Q: What does CCSD(T)//ωB97X-D3(BJ) give for the formation of the PH3⁺/SnCl4⁻ ion pair in electron collisions with free SnCl4(PH3) molecules (remark: not checked against measurements)?
A: The thermodynamic threshold energy at 0 K is 7.51 eV.

Task: estimate the hybrid DFT (HSE06) result for interstitial H near the interface of amorphous Al2O3 on bixbyite In2O3(001) (2.1 Å into the bixbyite In2O3 from interface 1, bonded to 1 O at charge +1, bonded to 1 In at charge -1, Fermi level at the VBM of bixbyite In2O3, against H2 molecules) (remark: one site in one model; not checked against measurements).
Answer: defect formation energy in charge state 0 2.55 eV

Task: estimate the PBEsol ΔSCF on r²SCAN+rVV10 geometries result for an N atom (in C7H10HfN; bonded to 2 C and Hf; accepting an H bond from O) of the adsorbed product of the step O-Hf(C5H5)(NMe2)2* → O-Hf(C5H5)(NMeCH2)* + HNMe2 (earlier: HfCp(NMe2)3 binds at O-H and loses NMe2 as HNMe2) on α-cristobalite SiO2(101) with 4.9 single silanols per nm² (coverage 0.61 per nm²) (remark: not checked against measurements; the product may have lower forms).
Answer: core-level N 1s binding-energy shift relative to N bonded to 2 C and Hf in gaseous HfCp(NMe2)3, a mean over 3 such atoms -0.13 eV

Q: What does r²SCAN+rVV10 give for the reaction Se-Se + HCl → Se-Cl + H-Se of one molecule with one Se-Se bond in non-crystalline GeSe2 (at one 2.34 Å bond picked for a low transition state and for a low product, with the attacked Se bonded to 1 Se and 1 Ge, and the leaving Se to 1 Se and 1 Ge at an angle of 101° to the bond, at the transition state) (remark: a learned potential made the glass; other bonds change too; the highest of 2 saddles; the attacked bond doesn't fully break)?
A: The imaginary wavenumber ν̃‡ with the spectator glass atoms fixed is 733 cm-1, the interatomic distance between the attacked and leaving selenium atoms is 2.88 Å, the d(Se–Cl) between the attacked atom and the Cl from the molecule is 2.32 Å, the interatomic distance between the reacting molecule's Cl and the migrating H is 3.55 Å and the distance between the leaving Se and the transferred H is 2.01 Å.

Q: What does r²SCAN+rVV10 give for a shorted capacitor of wurtzite ZnO (0001) between Ti-ended TiN(111) electrodes (8 cation planes thick, rock-salt TiN strained to fit the film, single domain) (remark: not checked against measurements; an interface reacted; carriers spilled into the film in r2SCAN+rVV10, so barriers and fields reflect a pinned band edge, not the interface)?
A: The ratio of the out-of-plane polarization in the middle of the film to that of the bulk is 101 %.

Q: What does HSE06-D3(BJ) on r²SCAN+rVV10 geometries give for one F atom on an unsupported h-BN monolayer with a 21.8° misorientation tilt boundary of five- and seven-membered rings bearing N–N bonds (the relaxed defect's two sides differ, and one is called the upper, where it lands from above)?
A: The total spin moment M_s is 1 μB.

Task: estimate the DFT (r2SCAN) result for oxygen vacancy in amorphous mixed In–W oxide, metal ratio In:W = 5:1 (remark: a learned potential made the glass; not checked against measurements).
Answer: σ(E_m,min) over sites, single vacancy hop, q = +2 0.39 eV

Q: What does r²SCAN on HSE06 geometries give for the Mg_Si–P_C complex in 4H-SiC (4H polytype, charge +2, spin 3/2, on the quasi-cubic site of C and the quasi-cubic site of Si, about C3v symmetry, nucleus: P with 3 Si at 2.17 Å and 1 Mg at 2.39 Å, part of the defect, 3.18 Å from the atom with the most spin) (remark: the isotropic part lacks core polarization)?
A: The isotropic component of the phosphorus-31 hyperfine tensor is 131 MHz and the ³¹P anisotropic hyperfine coupling constant b (A∥ = a + 2b) is 23.3 MHz.

Task: estimate the PBE0-D3(BJ)//ωB97X-D3(BJ) result for the product complex of the gas-phase protolysis ScCp2Cl + HBr → ScCp2Br + HCl (singlet) (remark: not checked against measurements).
Answer: H_rel (298 K, separated reactants as zero) -51.5 kJ mol⁻¹

Task: estimate the RPBE on rescaled r²SCAN geometries result for a free-standing 0.7 nm thick (100) film of Ru2Si (Pnma, No. 62) (16 atomic layers, both faces Ru-terminated and cut 0.18 Å above the next Si layer, 300 K, current along [001]) (remark: not checked against measurements; functionals differ widely on its moments).
Answer: Sharvin conductance per width G_Sh/W at a Fermi-level offset of -0.2 eV 3.65 G₀/nm, Sharvin conductance per width G_Sh/W at a Fermi-level offset of -0.1 eV 2.74 G₀/nm, Sharvin conductance per width G_Sh/W at a Fermi-level offset of +0.1 eV 3.61 G₀/nm and Sharvin conductance per width G_Sh/W at a Fermi-level offset of +0.2 eV 2.75 G₀/nm

Task: estimate the r²SCAN-D4/SMD//B3LYP-D4 result for aqueous-phase scission of the tin–oxygen bond in Sn(OH)-OSnOH (a molecular model for SnO) by the OH⁻ ion (3 further explicit waters, etchant at 1 mol/L, hydrolysis) (remark: this method missed its lab check; the change with temperature is unreliable; rough, as its top isn't a saddle; the metal has fewer neighbors than in many solids, so may react far more easily than its film; the metal may hold too few waters; ωB97M-V's barriers on metals are below measured ones; forms with a further bridge, which can be much lower, were left out).
Answer: base-10 logarithm of the per-bond Eyring rate in s⁻¹ at 80 °C and an etchant concentration of 1 mol L⁻¹ 8.5

Task: estimate the hybrid DFT (HSE06) result for the W_Hf–H_i complex in monoclinic HfO2 (P21/c, No. 14) (net spin 0 μB at charge +3 and 1 μB at charge +2) (remark: the pair isn't bound at some charges; such values missed their lab check).
Answer: emission FWHM at 0 K for electron capture in charge state +3 0.55 eV

Task: estimate the rev-vdW-DF2 result for Rh(hfac)(CO)2(ads) → Rh(CF3C(O)CC(CF3)O)(CO)2(ads) + H(ads) on Rh(211) bearing 5.6 CO per square nanometre (1.78 nm² cell, hfac: hexafluoroacetylacetonate).
Answer: carbon-hydrogen distance in the activated complex (bond being broken) 1.72 Å, imaginary frequency of the transition state (magnitude, rigid slab) 761 cm-1, net Bader charge on the adsorbate in the activated complex -0.61 e and ZPE correction to the forward barrier -0.17 eV

Task: estimate the hybrid DFT (HSE06) result for an interstitial O defect in the near-interface region of a SiO2/4H-SiC(1-100) stack (0.1 Å into the amorphous SiO2 from interface 2, bonded to 1 C + 2 Si at charge +2, bonded to 2 Si at charge -2) (remark: one site in one model; this method missed its lab check).
Answer: isotropic C-13 hyperfine coupling of the atom with the most spin at charge state +1 132.9 MHz

Task: estimate the HSE06 on r²SCAN geometries result for an O atom (bonded to 2 Ga and 1 Zn; 3.51 Å from the defect) at an O vacancy (charge +2; the missing O was bonded to 1 In, 1 Ga and 1 Zn; nearest metals Zn at 1.7 Å, Ga at 1.9 Å, In at 2.3 Å, Ga at 3.5 Å and Ga at 3.8 Å) in a-InGaZnO (In:Ga:Zn = 2:3:1) (remark: such values missed their lab check; a learned potential made the glass).
Answer: ¹⁷O quadrupolar coupling constant C_Q 6.26 MHz

Task: estimate the hybrid DFT (HSE06) result for Al on Si's site next to N on O's site in Si2N2O (Cmc21) (charge 0, spin 1, about C1 symmetry, nucleus: N with 3 Si at 1.69 to 1.74 Å, 2.74 Å from the atom with the most spin).
Answer: smallest-magnitude principal value of the ¹⁴N hyperfine tensor -0.55 MHz, principal component of A(¹⁴N) with the second-largest magnitude -0.57 MHz, largest-magnitude principal value of the ¹⁴N hyperfine tensor 3.80 MHz and core contribution to A_iso(¹⁴N) -1.33 MHz

Task: estimate the hybrid DFT (HSE06) result for tetragonal P42/nmc ZrO2 co-doped with Sc on 6.25% of cation sites and Cl on 3.12% of anion sites (stress-free, one quasi-random Zr30Sc2O62Cl2 cell) (remark: not checked against measurements; the tetragonal cell is distorted, and is tetragonal only on average).
Answer: calculated VBM–CBM gap (counting any defect levels) 5.26 eV

Q: What does rev-vdW-DF2 give for the band of the O-H stretch of OH bonded to two Zn (one mode per cell) at the reacting site before the step O-H* + HfCl4 → O-HfCl3* + HCl on OH-terminated amorphous InGaZnO4 (6.9 OH nm⁻²) (1.2 nm² cell) (remark: one small patch, and a learned potential made the glass)?
A: The mean internuclear distance r of the bonds taking part in the stretch is 0.982 Å.

Q: What does DD-PBE0 on HSE06 geometries give for Pt on Si's site next to Sb on Si's site in diamond cubic Si (Fd-3m) (charge 0, spin 1/2, about Cs symmetry, nucleus: Sb with 3 Si at 2.52 to 2.53 Å and 1 Pt at 2.55 Å, part of the defect, 2.55 Å from the atom with the most spin) (remark: the isotropic part lacks core polarization)?
A: The isotropic HFCC a_iso of antimony-121 is -62.7 MHz and the ¹²¹Sb dipolar hyperfine coupling T (A∥ = a_iso + 2T) is -2.51 MHz.

Q: What does DFT (r2SCAN) give for an O atom (bonded to 2 Ga and 1 Zn; 3.50 Å from the defect) at interstitial H (charge -1; as H on metal; nearest metals In at 1.8 Å, In at 2.3 Å, Ga at 2.4 Å, Ga at 2.7 Å and Ga at 3.1 Å) in amorphous In-Ga-Zn oxide (In:Ga:Zn = 1:3:2) (remark: such values missed their lab check; a learned potential made the glass; usually not the lowest form at this charge; includes a lasting rearrangement of the glass)?
A: The ¹⁷O quadrupolar coupling constant C_Q is 4.99 MHz and the quadrupolar asymmetry is 0.75.

Q: What does r²SCAN+rVV10 give for the reaction As-Se + HF → As-F + H-Se of one molecule with one As-Se bond in non-crystalline As2Se3 (at one 2.41 Å bond picked for a low transition state, with the attacked As bonded to 3 Se, and the leaving Se to 2 As at an angle of 89° to the bond) (remark: this method missed its lab check on reaction energies; a learned potential made the glass)?
A: The overall reaction energy from the free gas molecule and guest-free glass to the product (negative if downhill) is 0.12 eV.

Task: estimate the r²SCAN+rVV10 result for a slab model of the antipolar orthorhombic Pbca ZrO2 (211) surface (free-standing, 5 cation layers) (indexed on a 10.1 × 5.3 × 5.1 Å cell, at +1.5% biaxial strain, bare) (remark: not checked against measurements; it may have no barrier to the lower form; only metastable).
Answer: surface energy γ (mean of both faces, relative to the equally strained crystal) 1.54 J/m^2, formation energy from unstrained monoclinic (P21/c) bulk 490.4 meV per cation, E_rel with respect to the lowest minimum located for this film 14 meV per cation and absolute difference in E_vac between the top and bottom surfaces 0.00 eV

Task: estimate the DFT (r2SCAN) result for a Ga atom (bonded to 5 O; 3.98 Å from the defect) at an O vacancy holding one H (charge +1; as H on metal; the missing O was bonded to 3 Ga; nearest metals Ga at 1.8 Å, Ga at 2.2 Å, Ga at 2.3 Å, Ga at 3.1 Å and Ga at 3.6 Å) in amorphous Ga2O3 (a-Ga2O3) (remark: such values missed their lab check; a learned potential made the glass; the sign means little, as η is near 1).
Answer: nuclear quadrupole coupling constant C_Q of ⁷¹Ga 12.5 MHz and quadrupolar asymmetry 0.98

Q: What does DFT (r2SCAN) give for Ge diffusion along the (11-21)[1-100] symmetric tilt grain boundary in hcp Ru (remark: this method missed its lab check)?
A: The Q = E_f + E_m along [1-100] (E_f = 0 if no defect must form) is 3.09 eV, the Q = E_f + E_m along [11-2-6] (E_f = 0 if no defect must form) is 3.15 eV, the change in diffusion activation energy from bulk to boundary (direction of lowest activation energy) is -1.36 eV and the Q_gb,min − Q_bulk + E_seg is -2.08 eV.